r2SCAN gives AgBi2NpO8 [P-1] a mean Bader effective charge QB of Ag of 1.22 e, a mean Bader effective charge QB of Bi of 2.04 e, a mean Bader effective charge QB of Np of 2.92 e and a mean Bader effective charge QB of O of -1.03 e.